{"formula": "ZnO in the flat-layer P6_3/mmc-type hexagonal structure (planarity imposed), 25% of cation sites occupied by Ca", "case": "εxx = εyy = +2% referred to the wurtzite phase's (0001) plane, one SQS realization, Zn36Ca12O48", "xc": "r²SCAN", "remark": "the same calculation in HSE06 missed its lab check", "calculated VBM–CBM gap (counting any defect levels) [eV]": 2.16}
{"formula": "antipolar orthorhombic (Pbca) HfO2 co-doped with 6.25 cat.% Ba and 6.25 cat.% Mo", "case": "fully relaxed, single Hf28Ba2Mo2O64 SQS", "xc": "HSE06 on r2SCAN+rVV10 geometries", "remark": "not checked against measurements", "calculated VBM–CBM gap (counting any defect levels) [eV]": 2.56}
{"formula": "Zn-substituted SrHfO3 perovskite (1 Zn replacing Hf, 1 O vacancy, 8-f.u. cell)", "case": "energetically preferred among sampled configurations, mechanically free, P1 structure", "xc": "HSE06 on r2SCAN+rVV10 geometries", "remark": "not checked against measurements", "calculated VBM–CBM gap [eV]": 3.77}
{"formula": "calcium and tantalum co-doped tetragonal-phase Hf0.5Zr0.5O2 (P42/nmc), at 6.25% and 12.5% of cation sites, respectively", "case": "fully relaxed, single Hf13Zr13Ta4Ca2O64 SQS", "xc": "HSE06 on r2SCAN+rVV10 geometries", "remark": "not checked against measurements; the tetragonal cell is distorted, and is tetragonal only on average", "calculated VBM–CBM gap (counting any defect levels) [eV]": 5.50}
{"formula": "an SnS-type monolayer of PbGeSe2 (Ge and Se above, Pb and Se below)", "case": "relaxed from a polar start", "xc": "HSE06 on r2SCAN+rVV10 geometries", "remark": "not checked against measurements; another form is lower than the polar one", "calculated VBM–CBM gap [eV]": 1.48}
{"formula": "AlN in the NaCl (B1) structure containing 8.33% lithium and 16.7% titanium on the metal sites", "case": "fully relaxed, single Al36Ti8Li4N48 SQS", "xc": "r²SCAN", "remark": "the same calculation in HSE06 missed its lab check", "calculated VBM–CBM gap (counting any defect levels) [eV]": 1.19}
{"formula": "tetragonal (P42/nmc) HfO2 with Mg on 6.25% of the cation sites and W on 6.25% of the cation sites", "case": "stress-free, one quasi-random Hf28Mg2W2O64 cell", "xc": "r2SCAN+rVV10", "remark": "not checked against measurements; the tetragonal cell is distorted, and is tetragonal only on average", "calculated VBM–CBM gap (counting any defect levels) [eV]": 3.29}
{"formula": "lanthanum and fluorine co-doped monoclinic Hf0.5Zr0.5O2 (P21/c) with cation-site and anion-site dopant fractions of 3.12% and 1.56% respectively", "case": "fully relaxed, single Zr16Hf15LaO63F SQS", "xc": "HSE06 on r2SCAN+rVV10 geometries", "remark": "not checked against measurements", "calculated VBM–CBM gap (counting any defect levels) [eV]": 5.42}
{"formula": "Mg and Si co-doped wurtzite Al0.75Sc0.25N (4.17% and 4.17% of cation sites, respectively)", "case": "fully relaxed, single Al32Sc12Si2Mg2N48 SQS", "xc": "GGA-PBEsol", "remark": "the same calculation in HSE06 missed its lab check", "calculated VBM–CBM gap (counting any defect levels) [eV]": 3.08}
{"formula": "antipolar orthorhombic (Pbca) ZrO2 with In on 6.25% of the cation sites and compensating vacancies on 1.56% of the O sites", "case": "clamped to the polar phase's (111) plane at +2% biaxial strain, in its own lowest orientation, one quasi-random Zr30In2O63 cell", "xc": "r²SCAN", "remark": "not checked against measurements", "calculated VBM–CBM gap (counting any defect levels) [eV]": 3.94}
{"formula": "tetragonal polymorph of HfO2 (P42/nmc) with 12.5% of its cations replaced by La, one cation plane normal to the polar phase's b axis being filled before the adjacent one is started, and 3.12% of its O sites left vacant to balance the charge", "case": "Hf28La4O62 cell at its equilibrium lattice parameters", "xc": "HSE06 on r2SCAN+rVV10 geometries", "remark": "not checked against measurements; the tetragonal cell is distorted, and is tetragonal only on average", "calculated VBM–CBM gap (counting any defect levels) [eV]": 5.46}
{"formula": "layered hexagonal Al0.75Sc0.25N with its layers held flat and P on 2.08% of the anion sites", "case": "fully relaxed, single Al36Sc12PN47 SQS", "xc": "HSE06 on r2SCAN+rVV10 geometries", "remark": "this method missed its lab check", "calculated VBM–CBM gap (counting any defect levels) [eV]": 2.65}
{"formula": "monoclinic (P21/c) Hf0.5Zr0.5O2 with Sr on 3.12% of the cation sites and W on 3.12% of the cation sites", "case": "stress-free, one quasi-random Hf15Zr15SrWO64 cell", "xc": "GGA-PBEsol", "remark": "not checked against measurements", "calculated VBM–CBM gap (counting any defect levels) [eV]": 2.36}
{"formula": "perovskite CaTiO3 with 2 Bi for Ca and 2 Sc for Ti in 8 formula units", "case": "one quasi-random cell, stress-free, space group P1", "xc": "GGA-PBEsol", "remark": "not checked against measurements", "calculated VBM–CBM gap [eV]": 2.07}
{"formula": "polar orthorhombic (Pca21) HfO2 with N on 3.12% of the anion sites and compensating vacancies on 1.56% of the O sites", "case": "(111) film at +2% biaxial strain, Hf32O61N2 cell, uniform polarization reversal with the polar and spacer layers swapping roles", "xc": "HSE06 on r2SCAN+rVV10 geometries", "remark": "another path to the same state is lower", "calculated VBM–CBM gap (at the transition state) [eV]": 4.49}
{"formula": "layered hexagonal (held flat) AlN with Zn on 8.33% of the cation sites and Ti on 8.33% of the cation sites", "case": "clamped to the wurtzite phase's (0001) plane at +1% biaxial strain, one quasi-random Al40Zn4Ti4N48 cell", "xc": "HSE06 on r2SCAN+rVV10 geometries", "remark": "this method missed its lab check", "calculated VBM–CBM gap (counting any defect levels) [eV]": 2.33}
{"formula": "polar orthorhombic (Pca21) HfO2 with Sr on 6.25% of the cation sites and compensating vacancies on 3.12% of the O sites", "case": "(001) epitaxial film, biaxial strain of -2%, alloy modelled by one Hf30Sr2O62 SQS, spatially uniform switching via a tetragonal structure", "xc": "HSE06 on r2SCAN+rVV10 geometries", "remark": "the tetragonal structure is distorted", "calculated VBM–CBM gap (at the transition state) [eV]": 5.30}
{"formula": "Sc-doped anatase TiO2 with 1 Sc on the Ti sublattice and 1 Li at interstitial sites per 16 f.u.", "case": "most stable configuration found, fully relaxed cell, orthorhombic Pmm2", "xc": "DD-PBE0 on r2SCAN+rVV10 geometries", "remark": "not checked against measurements", "calculated VBM–CBM gap [eV]": 3.48}
{"formula": "perovskite SrZrO3:Zn,La (1 Zn_Zr + 2 La_Sr per 8 f.u.)", "case": "energetically preferred among sampled configurations, mechanically free, P1 structure", "xc": "DD-PBE0 on r2SCAN+rVV10 geometries", "remark": "not checked against measurements", "calculated VBM–CBM gap [eV]": 5.04}
{"formula": "Gd- and F-doped o-HfO2 (Pca2₁), Gd on 12.5% of cation sites and F on 6.25% of anion sites", "case": "fully relaxed, single Hf28Gd4O60F4 SQS", "xc": "HSE06 on r2SCAN+rVV10 geometries", "remark": "not checked against measurements; 4f levels left out", "calculated VBM–CBM gap (counting any defect levels) [eV]": 6.05}
{"formula": "polar orthorhombic (Pca21) HfO2 with In on 6.25% of the cation sites and compensating vacancies on 1.56% of the O sites", "case": "(001) film at -2% biaxial strain, one quasi-random Hf30In2O63 cell, uniform polarization reversal with oxygen crossing the cation planes, through Pbcm", "xc": "HSE06 on r2SCAN+rVV10 geometries", "calculated VBM–CBM gap (at the transition state) [eV]": 4.94}
{"formula": "polar o-ZrO2 co-doped on the cation sublattice with Ge (3.12%) and Ce (3.12%)", "case": "0 GPa, one Zr30GeCeO64 quasirandom supercell, lowest of the unconstrained ferroelectric switching paths found, 32 formula units", "xc": "HSE06 on r2SCAN+rVV10 geometries", "calculated VBM–CBM gap (at the transition state) [eV]": 4.13}
{"formula": "polar orthorhombic (Pca21) Hf0.5Zr0.5O2 with Be on 3.12% of the cation sites and compensating vacancies on 1.56% of the O sites", "case": "film orientation (111), +2% biaxial strain, single quasi-random Zr16Hf15BeO63 supercell, lowest unconstrained path located for switching 32 formula units", "xc": "HSE06 on r2SCAN+rVV10 geometries", "remark": "the saddle is unconfirmed", "calculated VBM–CBM gap (at the transition state) [eV]": 5.57}
{"formula": "wurtzite ZnO doped with 33.3% Co on the cation sites", "case": "fully relaxed, single Zn32Co16O48 SQS", "xc": "HSE", "remark": "this method missed its lab check; an electronic state is unsure", "calculated VBM–CBM gap (counting any defect levels) [eV]": 1.89}